Computed values

formula & case & theory & remark & result \\
\hline
NH-covered Mo/Si-terminated tetragonal MoSi$_{2}$(110) & simulation cell of 1.25 nm² in the surface plane & r²SCAN+rVV10//rev-vdW-DF2 & not checked against measurements; may be too high, as it was run without spin & E$_{f}$ per adsorbate at 0.8 nm⁻² (average, referenced to NH$_{3}$(g) and H$_{2}$(g)) -0.95 eV; E$_{f}$ per adsorbate at 2.4 nm⁻² (average, referenced to NH$_{3}$(g) and H$_{2}$(g)) -0.82 eV; E$_{f}$ per adsorbate at 5.6 nm⁻² (average, referenced to NH$_{3}$(g) and H$_{2}$(g)) -0.49 eV; E$_{f}$ per adsorbate at 8.0 nm⁻² (average, referenced to NH$_{3}$(g) and H$_{2}$(g)) -0.35 eV \\
hydrogen adatom layer on the Ti$_{5}$Si$_{3}$(0001) surface exposing both silicon and titanium & simulation cell of 1.44 nm² in the surface plane & RPBE//rev-vdW-DF2 & not checked against measurements; lies above a mixture of thinner and denser layers in rev-vdW-DF2; its magnetic state may differ from rev-vdW-DF2's; the program warned about an electronic state & E$_{form}$ per adsorbate (mean, 10.4 nm⁻², H$_{2}$(g) reference) -0.31 eV; E$_{form}$ per adsorbate (mean, 16.7 nm⁻², H$_{2}$(g) reference) -0.17 eV \\
N adatoms on the mixed Ru–Si-terminated (110) surface of CsCl-type RuSi & simulation cell of 0.97 nm² in the surface plane & r²SCAN+rVV10//rev-vdW-DF2 & not checked against measurements & E$_{form}$ per adsorbate (mean, 1.0 nm⁻², N$_{2}$(g) reference) -0.17 eV \\
adlayer of acac on Al-terminated RuAl(100) & 1.61 nm² cell, acac: acetylacetonate & r²SCAN+rVV10//rev-vdW-DF2 & not checked against measurements; lies above a mixture of thinner and denser layers in rev-vdW-DF2 & Ē_f per adsorbate (θ = 1.2 nm⁻², zero of energy: CH$_{4}$(g), H$_{2}$O(g), H$_{2}$(g)) 3.50 eV; Ē_f per adsorbate (θ = 1.9 nm⁻², zero of energy: CH$_{4}$(g), H$_{2}$O(g), H$_{2}$(g)) 3.48 eV; Ē_f per adsorbate (θ = 4.3 nm⁻², zero of energy: CH$_{4}$(g), H$_{2}$O(g), H$_{2}$(g)) 4.21 eV \\
an adlayer of hfac on Ir(111) & 1.61 nm² cell, hfac: hexafluoroacetylacetonate & rev-vdW-DF2 & not checked against measurements; lies above a mixture of thinner and denser layers in rev-vdW-DF2 & E$_{form}$ per adsorbate (average), coverage 1.2 nm⁻², gas-phase references H$_{2}$O, CH$_{4}$, HF and H$_{2}$ 8.53 eV \\
adsorbed layer of Si atoms on Co/Si-terminated CoSi(100) & simulation cell of 1.17 nm² in the surface plane & r²SCAN+rVV10//rev-vdW-DF2 & not checked against measurements; at best metastable in rev-vdW-DF2; the slab's lower magnetic state isn't used & E$_{f}$ per adsorbate at 16.2 nm⁻² (average, referenced to SiH$_{4}$(g) and H$_{2}$(g)) -0.22 eV \\
C49-TiSi$_{2}$(021) slab (bulk axes a < c < b) with a layer of H adatoms on its Si-terminated surface & simulation cell of 1.36 nm² in the surface plane & RPBE//rev-vdW-DF2 & not checked against measurements; lies above a mixture of thinner and denser layers in rev-vdW-DF2 & E$_{form}$ per adsorbate (mean, 7.4 nm⁻², H$_{2}$(g) reference) -0.11 eV \\
N,N'-dimethylacetamidinate adsorbates on the Al/Ni-terminated NiAl(110) surface & 0.94 nm² cell, Me-amd: N,N'-dimethylacetamidinate & RPBE//rev-vdW-DF2 & not checked against measurements; the surface itself rearranges; a forced packing, past saturation & Ē_f per adsorbate (θ = 5.3 nm⁻², zero of energy: CH$_{4}$(g), NH$_{3}$(g), H$_{2}$(g)) 7.64 eV \\
adsorbed layer of N atoms on Hf/N-terminated HfN(100) & simulation cell of 1.03 nm² in the surface plane & r²SCAN+rVV10//rev-vdW-DF2 & not checked against measurements; the surface itself rearranges; the program warned about an electronic state; may be far too high, as forms that rebuild the surface were set aside & E$_{form}$ per adsorbate (mean, 5.8 nm⁻², N$_{2}$(g) reference) 0.18 eV; E$_{form}$ per adsorbate (mean, 7.8 nm⁻², N$_{2}$(g) reference) 0.26 eV; E$_{form}$ per adsorbate (mean, 9.7 nm⁻², N$_{2}$(g) reference) 0.29 eV \\
adsorbed NH on the (111) surface of platinum & simulation cell of 1.29 nm² in the surface plane & rev-vdW-DF2 & - & E$_{f}$ per adsorbate at 0.8 nm⁻² (average, referenced to NH$_{3}$(g) and H$_{2}$(g)) 0.19 eV; E$_{f}$ per adsorbate at 2.3 nm⁻² (average, referenced to NH$_{3}$(g) and H$_{2}$(g)) 0.27 eV; E$_{f}$ per adsorbate at 4.7 nm⁻² (average, referenced to NH$_{3}$(g) and H$_{2}$(g)) 0.51 eV; E$_{f}$ per adsorbate at 7.0 nm⁻² (average, referenced to NH$_{3}$(g) and H$_{2}$(g)) 0.77 eV; E$_{f}$ per adsorbate at 14.8 nm⁻² (average, referenced to NH$_{3}$(g) and H$_{2}$(g)) 1.96 eV \\
SiF adlayer on the Si-terminated RhSi(011) surface (MnP-type structure, axes b < a < c) & simulation cell of 1.58 nm² in the surface plane & r²SCAN+rVV10//rev-vdW-DF2 & not checked against measurements & Ē_f per adsorbate (θ = 0.6 nm⁻², zero of energy: HF(g), SiH$_{4}$(g), H$_{2}$(g)) -1.86 eV; Ē_f per adsorbate (θ = 2.5 nm⁻², zero of energy: HF(g), SiH$_{4}$(g), H$_{2}$(g)) -2.16 eV; Ē_f per adsorbate (θ = 5.1 nm⁻², zero of energy: HF(g), SiH$_{4}$(g), H$_{2}$(g)) -2.06 eV; Ē_f per adsorbate (θ = 7.6 nm⁻², zero of energy: HF(g), SiH$_{4}$(g), H$_{2}$(g)) -1.88 eV; Ē_f per adsorbate (θ = 10.1 nm⁻², zero of energy: HF(g), SiH$_{4}$(g), H$_{2}$(g)) -1.69 eV \\
oxygen adatom layer on the Al$_{3}$Sc(111) surface exposing both aluminum and scandium & simulation cell of 1.16 nm² in the surface plane & optB88-vdW//rev-vdW-DF2 & not checked against measurements; may be far too high, as forms that rebuild the surface were set aside & E$_{form}$ per adsorbate (mean, 14.6 nm⁻², O$_{2}$(g) reference) -4.91 eV \\